Relaxed structures from a DFT study of the ligand transfer F* + BBr3 → Br* + BFBr2, which hands Br to a top Li atom (originally bonded to 5 F) on LiF(100)

They can include metastable forms and reference structures, such as a clean host or a free molecule. Learned potentials proposed many of the starting structures, and made any amorphous part.

A slab (BBr3F75Li75), relaxed in r2SCAN+rVV10 with the first 60 atoms held:
154
Lattice="11.5842 0 0 -5.4514 10.2214 0 0 0 25" pbc="T T F"
F 0 0 6
F 2.726 0.682 6.001
F 5.452 1.363 6.001
F 8.177 2.044 6.001
F -0.681 2.726 6
F 2.045 3.407 6.001
F 4.77 4.088 6
F 7.496 4.77 6
F -1.363 5.451 6
F 1.363 6.133 6.001
F 4.089 6.814 6
F 6.814 7.496 6
F -2.044 8.177 6
F 0.682 8.859 6
F 3.407 9.54 6
Li 7.155 0.34 6.057
Li 9.881 1.022 6.057
Li 1.022 1.703 6.057
Li 3.748 2.385 6.057
Li 6.473 3.066 6.057
Li 9.199 3.748 6.058
Li 0.341 4.429 6.057
Li 3.066 5.111 6.057
Li 5.792 5.792 6.057
Li -3.066 6.473 6.057
Li -0.341 7.155 6.058
Li 2.385 7.836 6.057
Li 5.111 8.518 6.057
Li -3.748 9.199 6.057
Li -1.022 9.881 6.058
Li 0 0 7.998
F 7.155 0.341 8.009
Li 2.725 0.681 7.998
F 9.881 1.022 8.008
Li 5.451 1.363 7.999
F 1.023 1.704 8.008
Li 8.177 2.044 7.998
F 3.748 2.385 8.009
Li -0.682 2.725 7.998
F 6.474 3.067 8.008
Li 2.044 3.407 7.998
F 9.2 3.748 8.008
Li 4.77 4.088 7.998
F 0.341 4.429 8.008
Li 7.495 4.77 7.998
F 3.067 5.111 8.009
Li -1.363 5.451 7.998
F 5.793 5.792 8.008
Li 1.363 6.133 7.998
F -3.066 6.474 8.008
Li 4.088 6.814 7.998
F -0.34 7.155 8.008
Li 6.814 7.495 7.998
F 2.385 7.837 8.009
Li -2.045 8.177 7.998
F 5.111 8.518 8.008
Li 0.681 8.858 7.998
F -3.747 9.199 8.008
Li 3.407 9.54 7.998
F -1.022 9.881 8.008
Li 7.152 0.344 9.996
F 2.72 0.673 9.993
Li 9.882 1.025 10
F 5.45 1.364 9.989
Li 1.018 1.705 9.998
F 8.177 2.046 9.992
Li 3.748 2.384 9.991
F -0.681 2.723 9.992
Li 6.477 3.067 10.001
F 2.046 3.407 9.989
Li 9.197 3.747 10.001
F 4.775 4.097 9.997
Li 0.344 4.428 9.997
F 7.494 4.781 10.002
Li 3.064 5.115 10
F -1.369 5.455 9.999
Li 5.784 5.78 9.988
F 1.364 6.134 9.992
Li -3.055 6.464 9.989
F 4.1 6.818 10.002
Li -0.338 7.156 9.998
F 6.814 7.494 9.972
Li 2.386 7.835 10.001
F -2.054 8.173 9.999
Li 5.096 8.524 9.989
F 0.681 8.858 9.992
Li -3.739 9.211 9.985
F 3.414 9.536 9.999
Li -1.018 9.879 9.998
F 6.134 10.21 9.999
Li 6.809 7.49 11.834
F 7.15 0.344 11.97
Li 2.732 0.692 11.98
F 9.88 1.018 11.976
Li 5.452 1.366 11.992
F 1.028 1.699 11.972
Li 8.175 2.049 11.993
F 3.744 2.379 11.959
Li -0.679 2.724 11.992
F 6.476 3.073 11.975
Li 2.046 3.408 11.99
F 9.205 3.752 11.976
Li 4.762 4.08 11.983
F 0.346 4.426 11.971
Li 7.497 4.779 12.022
F 3.072 5.115 11.974
Li -1.355 5.445 11.993
F 5.813 5.828 12.033
Li 1.367 6.135 11.993
F -3.102 6.494 12.028
Li 4.098 6.82 12.026
F -0.344 7.151 11.975
F 2.386 7.842 11.978
Li -2.052 8.171 12.001
F 5.145 8.496 12.031
Li 0.679 8.859 11.99
F -3.769 9.163 12.014
Li 3.4 9.544 11.994
F -1.028 9.883 11.97
Li 6.13 10.209 12.006
Li 7.147 0.347 13.936
Li 9.875 1.044 13.944
Li 1.016 1.725 13.938
Li 3.748 2.384 13.93
Li 9.203 3.732 13.947
F 4.739 4.036 13.93
Li 0.352 4.426 13.939
Li -0.323 7.163 13.942
Li 2.366 7.829 13.948
F -2.074 8.186 13.931
Li -1 9.884 13.937
F -5.422 10.2 13.937
F 2.746 0.712 13.977
F 5.459 1.355 13.974
F 8.179 2.052 13.977
F -0.681 2.715 13.978
Li 6.484 3.049 13.952
F 2.034 3.409 13.976
F 7.514 4.785 13.965
Li 3.048 5.11 13.953
F -1.321 5.433 13.978
Li 5.695 5.627 14.042
F 1.368 6.137 13.977
F 4.091 6.831 13.971
F 0.669 8.854 13.977
Li -3.661 9.345 13.985
F 3.367 9.57 13.971
Li -2.914 6.393 14.063
Li 4.96 8.616 14.077
F 6.746 7.406 14.756
B 6.671 7.316 16.217
Br 5.741 5.597 16.709
Br 5.6 8.891 16.847
Br -3.028 7.323 16.895

A slab (BBr3F75Li75), relaxed in r2SCAN+rVV10 with the first 60 atoms held:
154
Lattice="11.5842 0 0 -5.4514 10.2214 0 0 0 25" pbc="T T F"
F 0 0 6
F 2.726 0.682 6.001
F 5.452 1.363 6.001
F 8.177 2.044 6.001
F -0.681 2.726 6
F 2.045 3.407 6.001
F 4.77 4.088 6
F 7.496 4.77 6
F -1.363 5.451 6
F 1.363 6.133 6.001
F 4.089 6.814 6
F 6.814 7.496 6
F -2.044 8.177 6
F 0.682 8.859 6
F 3.407 9.54 6
Li 7.155 0.34 6.057
Li 9.881 1.022 6.057
Li 1.022 1.703 6.057
Li 3.748 2.385 6.057
Li 6.473 3.066 6.057
Li 9.199 3.748 6.058
Li 0.341 4.429 6.057
Li 3.066 5.111 6.057
Li 5.792 5.792 6.057
Li -3.066 6.473 6.057
Li -0.341 7.155 6.058
Li 2.385 7.836 6.057
Li 5.111 8.518 6.057
Li -3.748 9.199 6.057
Li -1.022 9.881 6.058
Li 0 0 7.998
F 7.155 0.341 8.009
Li 2.725 0.681 7.998
F 9.881 1.022 8.008
Li 5.451 1.363 7.999
F 1.023 1.704 8.008
Li 8.177 2.044 7.998
F 3.748 2.385 8.009
Li -0.682 2.725 7.998
F 6.474 3.067 8.008
Li 2.044 3.407 7.998
F 9.2 3.748 8.008
Li 4.77 4.088 7.998
F 0.341 4.429 8.008
Li 7.495 4.77 7.998
F 3.067 5.111 8.009
Li -1.363 5.451 7.998
F 5.793 5.792 8.008
Li 1.363 6.133 7.998
F -3.066 6.474 8.008
Li 4.088 6.814 7.998
F -0.34 7.155 8.008
Li 6.814 7.495 7.998
F 2.385 7.837 8.009
Li -2.045 8.177 7.998
F 5.111 8.518 8.008
Li 0.681 8.858 7.998
F -3.747 9.199 8.008
Li 3.407 9.54 7.998
F -1.022 9.881 8.008
Li 7.152 0.343 9.993
F 2.717 0.676 10
Li 9.878 1.012 9.992
F 5.45 1.366 9.983
Li 1.034 1.696 9.993
F 8.185 2.049 9.99
Li 3.749 2.388 9.997
F -0.678 2.723 9.97
Li 6.472 3.066 9.999
F 2.038 3.403 9.992
Li 9.187 3.753 9.992
F 4.773 4.097 9.994
Li 0.35 4.438 9.99
F 7.499 4.778 10.005
Li 3.067 5.111 9.999
F -1.369 5.446 10.001
Li 5.783 5.786 9.995
F 1.36 6.125 9.989
Li -3.057 6.47 9.999
F 4.098 6.818 9.996
Li -0.342 7.158 9.998
F 6.814 7.498 9.986
Li 2.387 7.834 9.995
F -2.056 8.173 9.998
Li 5.104 8.523 9.998
F 0.682 8.858 9.981
Li -3.745 9.207 9.999
F 3.419 9.543 9.998
Li -1.018 9.878 9.994
F -5.449 10.22 10.006
Li -0.671 2.718 11.848
Li 6.81 7.5 11.881
Li 11.579 0.006 12.04
F 7.158 0.343 11.957
Li 2.742 0.68 11.986
F 9.892 1.053 12.002
Li 5.454 1.364 11.981
F 1.006 1.722 12.008
Li 8.182 2.043 11.991
F 3.747 2.383 11.968
F 6.468 3.07 11.96
Li 2.035 3.41 12.009
F 9.238 3.726 12.004
Li 4.76 4.086 11.992
F 0.322 4.396 12.008
Li 7.481 4.78 12.015
F 3.063 5.107 11.963
Li -1.354 5.441 12.003
F 5.803 5.822 12.022
Li 1.366 6.138 11.98
F -3.1 6.489 12.026
Li 4.089 6.815 12.017
F -0.337 7.147 11.959
F 2.384 7.843 11.951
Li -2.044 8.175 12.012
F 5.136 8.505 12.027
Li 0.685 8.86 11.977
F -3.763 9.175 12.033
Li 3.402 9.539 11.986
F -1.016 9.883 11.954
F -0.03 0.074 13.932
Li 7.136 0.34 13.935
F 8.184 2.046 13.925
Li 3.769 2.392 13.948
Li 6.473 3.034 13.93
F 2.028 3.426 13.948
F 7.475 4.722 13.945
Li 3.05 5.113 13.943
F -1.353 5.421 13.938
F 1.365 6.177 13.946
F 4.036 6.795 13.943
Li -0.322 7.191 13.934
Li 2.365 7.829 13.928
F -1.982 8.186 13.941
Li -0.98 9.878 13.928
F 2.793 0.687 13.964
F 5.469 1.361 13.963
Li 1.186 1.634 14.024
Li 9.081 3.787 13.986
F 4.746 4.055 13.979
Li -2.93 6.424 14.045
F 0.688 8.869 13.958
F 3.355 9.522 13.962
Li 9.776 0.906 14.053
Li 0.415 4.584 14.057
Li 5.706 5.664 14.052
Li 4.981 8.576 14.056
Li -3.658 9.312 14.054
F -0.697 2.755 14.551
Br 6.817 7.5 15.397
F 0.83 1.831 15.965
B -0.341 2.535 15.982
Br 9.752 1.469 16.796
Br -0.089 4.349 16.807

A slab (BBr3F75Li75), relaxed in r2SCAN+rVV10 with the first 60 atoms held:
154
Lattice="11.5842 0 0 -5.4514 10.2214 0 0 0 25" pbc="T T F"
F 0 0 6
F 2.726 0.682 6.001
F 5.452 1.363 6.001
F 8.177 2.044 6.001
F -0.681 2.726 6
F 2.045 3.407 6.001
F 4.77 4.088 6
F 7.496 4.77 6
F -1.363 5.451 6
F 1.363 6.133 6.001
F 4.089 6.814 6
F 6.814 7.496 6
F -2.044 8.177 6
F 0.682 8.859 6
F 3.407 9.54 6
Li 7.155 0.34 6.057
Li 9.881 1.022 6.057
Li 1.022 1.703 6.057
Li 3.748 2.385 6.057
Li 6.473 3.066 6.057
Li 9.199 3.748 6.058
Li 0.341 4.429 6.057
Li 3.066 5.111 6.057
Li 5.792 5.792 6.057
Li -3.066 6.473 6.057
Li -0.341 7.155 6.058
Li 2.385 7.836 6.057
Li 5.111 8.518 6.057
Li -3.748 9.199 6.057
Li -1.022 9.881 6.058
Li 0 0 7.998
F 7.155 0.341 8.009
Li 2.725 0.681 7.998
F 9.881 1.022 8.008
Li 5.451 1.363 7.999
F 1.023 1.704 8.008
Li 8.177 2.044 7.998
F 3.748 2.385 8.009
Li -0.682 2.725 7.998
F 6.474 3.067 8.008
Li 2.044 3.407 7.998
F 9.2 3.748 8.008
Li 4.77 4.088 7.998
F 0.341 4.429 8.008
Li 7.495 4.77 7.998
F 3.067 5.111 8.009
Li -1.363 5.451 7.998
F 5.793 5.792 8.008
Li 1.363 6.133 7.998
F -3.066 6.474 8.008
Li 4.088 6.814 7.998
F -0.34 7.155 8.008
Li 6.814 7.495 7.998
F 2.385 7.837 8.009
Li -2.045 8.177 7.998
F 5.111 8.518 8.008
Li 0.681 8.858 7.998
F -3.747 9.199 8.008
Li 3.407 9.54 7.998
F -1.022 9.881 8.008
Li 7.154 0.342 9.993
F 2.721 0.674 9.998
Li 9.883 1.023 9.998
F 5.45 1.364 9.987
Li 1.02 1.704 9.997
F 8.177 2.044 9.988
Li 3.748 2.385 9.994
F -0.68 2.723 9.988
Li 6.475 3.065 9.995
F 2.048 3.406 9.988
Li 9.198 3.745 9.995
F 4.775 4.096 9.998
Li 0.344 4.428 9.992
F 7.492 4.78 9.999
Li 3.065 5.112 9.997
F -1.369 5.455 9.994
Li 5.785 5.782 9.991
F 1.366 6.133 9.988
Li -3.056 6.467 9.989
F 4.1 6.818 10.003
Li -0.338 7.158 9.995
F 6.813 7.496 9.981
Li 2.385 7.835 9.997
F -2.055 8.176 10
Li 5.1 8.525 9.991
F 0.681 8.86 9.988
Li -3.742 9.212 9.991
F 3.415 9.535 9.999
Li -1.02 9.881 9.996
F 6.135 10.21 10.003
Li 6.813 7.496 11.858
F 7.155 0.341 11.971
Li 2.73 0.689 11.993
F 9.876 1.019 11.971
Li 5.452 1.363 11.985
F 1.028 1.704 11.972
Li 8.178 2.046 11.985
F 3.748 2.385 11.972
Li -0.681 2.729 11.986
F 6.467 3.062 11.967
Li 2.043 3.407 11.986
F 9.203 3.746 11.964
Li 4.765 4.082 11.992
F 0.346 4.426 11.963
Li 7.494 4.768 12.008
F 3.069 5.106 11.972
Li -1.353 5.445 11.982
F 5.807 5.823 12.031
Li 1.361 6.132 11.985
F -3.099 6.494 12.02
Li 4.092 6.814 12.02
F -0.336 7.153 11.965
F 2.386 7.842 11.971
Li -2.044 8.179 12.007
F 5.142 8.5 12.038
Li 0.681 8.857 11.986
F -3.768 9.172 12.032
Li 3.403 9.543 11.993
F -1.021 9.889 11.968
Li -5.45 10.219 12.019
Li 7.156 0.34 13.933
Li 9.883 1.05 13.93
Li 1.008 1.735 13.933
Li 3.748 2.386 13.938
Li 6.49 3.038 13.927
Li 9.202 3.735 13.943
Li 0.337 4.432 13.936
F 7.498 4.722 13.93
Li 3.033 5.109 13.933
F -1.338 5.436 13.948
Li -0.327 7.16 13.943
Li 2.363 7.82 13.93
F -2.001 8.198 13.929
Li -0.99 9.88 13.927
F -0.009 0.044 13.96
F 2.746 0.717 13.991
F 5.463 1.356 13.978
F 8.183 2.037 13.984
F -0.685 2.735 13.973
F 2.033 3.414 13.979
F 4.749 4.054 13.991
Li 5.716 5.653 14.036
F 1.354 6.132 13.971
Li -2.934 6.397 13.999
F 4.045 6.802 13.96
Li 4.982 8.596 14.043
F 0.692 8.857 13.984
Li -3.664 9.335 14.035
F 3.38 9.557 13.992
Br 6.844 7.478 15.456
Br 8.907 4.309 17.028
Br -0.948 7.162 17.008
B -2.439 6.119 17.593
F -3.237 6.611 18.496

A slab (BrF74Li75), relaxed in r2SCAN+rVV10 with the first 60 atoms held:
150
Lattice="11.5842 0 0 -5.4514 10.2214 0 0 0 25" pbc="T T F"
F 0 0 6
F 2.726 0.682 6.001
F 5.452 1.363 6.001
F 8.177 2.044 6.001
F -0.681 2.726 6
F 2.045 3.407 6.001
F 4.77 4.088 6
F 7.496 4.77 6
F -1.363 5.451 6
F 1.363 6.133 6.001
F 4.089 6.814 6
F 6.814 7.496 6
F -2.044 8.177 6
F 0.682 8.859 6
F 3.407 9.54 6
Li 7.155 0.34 6.057
Li 9.881 1.022 6.057
Li 1.022 1.703 6.057
Li 3.748 2.385 6.057
Li 6.473 3.066 6.057
Li 9.199 3.748 6.058
Li 0.341 4.429 6.057
Li 3.066 5.111 6.057
Li 5.792 5.792 6.057
Li -3.066 6.473 6.057
Li -0.341 7.155 6.058
Li 2.385 7.836 6.057
Li 5.111 8.518 6.057
Li -3.748 9.199 6.057
Li -1.022 9.881 6.058
Li 0 0 7.998
F 7.155 0.341 8.009
Li 2.725 0.681 7.998
F 9.881 1.022 8.008
Li 5.451 1.363 7.999
F 1.023 1.704 8.008
Li 8.177 2.044 7.998
F 3.748 2.385 8.009
Li -0.682 2.725 7.998
F 6.474 3.067 8.008
Li 2.044 3.407 7.998
F 9.2 3.748 8.008
Li 4.77 4.088 7.998
F 0.341 4.429 8.008
Li 7.495 4.77 7.998
F 3.067 5.111 8.009
Li -1.363 5.451 7.998
F 5.793 5.792 8.008
Li 1.363 6.133 7.998
F -3.066 6.474 8.008
Li 4.088 6.814 7.998
F -0.34 7.155 8.008
Li 6.814 7.495 7.998
F 2.385 7.837 8.009
Li -2.045 8.177 7.998
F 5.111 8.518 8.008
Li 0.681 8.858 7.998
F -3.747 9.199 8.008
Li 3.407 9.54 7.998
F -1.022 9.881 8.008
Li 7.154 0.342 9.991
F 2.722 0.674 9.997
Li 9.883 1.023 9.995
F 5.449 1.364 9.987
Li 1.022 1.703 9.996
F 8.176 2.046 9.987
Li 3.748 2.385 9.994
F -0.68 2.724 9.988
Li 6.475 3.066 9.996
F 2.047 3.406 9.986
Li 9.197 3.747 9.995
F 4.774 4.096 9.998
Li 0.343 4.429 9.991
F 7.492 4.782 10.001
Li 3.066 5.111 9.996
F -1.37 5.456 9.996
Li 5.786 5.782 9.994
F 1.365 6.133 9.987
Li -3.057 6.468 9.994
F 4.1 6.817 10.002
Li -0.341 7.157 9.995
F 6.814 7.496 9.986
Li 2.386 7.834 9.996
F -2.055 8.175 10.002
Li 5.102 8.523 9.994
F 0.68 8.859 9.987
Li -3.742 9.209 9.994
F 3.415 9.535 9.996
Li -1.021 9.88 9.996
F 6.137 10.21 10.002
Li 6.814 7.496 11.873
F 7.154 0.342 11.964
Li 2.73 0.687 11.992
F 9.876 1.021 11.965
Li 5.452 1.363 11.984
F 1.029 1.707 11.968
Li 8.177 2.044 11.979
F 3.748 2.385 11.971
Li -0.68 2.727 11.981
F 6.468 3.063 11.968
Li 2.044 3.407 11.983
F 9.204 3.749 11.965
Li 4.767 4.083 11.993
F 0.342 4.428 11.964
Li 7.494 4.772 12.018
F 3.067 5.103 11.968
Li -1.358 5.448 11.989
F 5.809 5.82 12.035
Li 1.363 6.131 11.98
F -3.096 6.492 12.034
Li 4.091 6.813 12.018
F -0.339 7.15 11.965
F 2.384 7.841 11.966
Li -2.046 8.178 12.017
F 5.141 8.5 12.034
Li 0.683 8.86 11.981
F -3.764 9.172 12.035
Li 3.403 9.543 11.989
F -1.022 9.888 11.968
Li -5.45 10.22 12.017
Li 7.159 0.339 13.928
Li 9.883 1.05 13.925
Li 1.004 1.737 13.929
Li 3.748 2.385 13.937
Li 6.491 3.035 13.929
Li 9.199 3.724 13.926
Li 0.337 4.431 13.928
Li 3.032 5.11 13.929
Li -0.318 7.169 13.925
Li 2.365 7.823 13.926
Li -0.986 9.881 13.929
F -0.012 0.06 13.952
F 2.747 0.717 13.991
F 5.465 1.356 13.977
F 8.185 2.031 13.97
F -0.688 2.74 13.972
F 2.031 3.414 13.977
F 4.75 4.053 13.99
F 7.508 4.71 13.953
F -1.336 5.435 13.984
Li 5.713 5.656 14.042
F 1.347 6.132 13.971
Li -2.935 6.4 14.038
F 4.031 6.796 13.953
F -1.986 8.194 13.952
Li 4.982 8.596 14.039
F 0.697 8.86 13.971
Li -3.668 9.336 14.041
F 3.381 9.556 13.985
Br 6.815 7.496 15.421
